Crystal; Case; Functional; Remark; Shortest Hf–Cl bond [Å]; Largest bond length d(Hf–Cl) [Å]; Adsorbate–substrate bond distance d(Hf–O) [Å]; z coordinate relative to the highest non-hydrogen atom of the slab without adsorbate [Å]
pristine bixbyite-type In2O3(111); Hf atom (bonded to 4 Cl, and to O of the surface) of intact adsorbed HfCl4, coverage 0.56 × 10¹⁴ cm⁻²; r2SCAN+rVV10; "partly dissociated, with a bond stretched by over 18%; at best metastable, as a reacted form is lower"; 2.32; 2.88; 1.96; 2.1